DFT results

1. InGaZnO₄ in a low-density amorphous state at 5.24 g/cm³, metal atom (of those within 4 Å) whose 1s level changes most at interstitial H (charge +1): LAK ΔSCF on r2SCAN geometries (remark: not checked against measurements; a learned potential made the glass; some sites include a lasting rearrangement of the glass) 1-standard-deviation spread of the Zn 2p XPS chemical shift over the 16 sites at which that atom is zinc 0.29 eV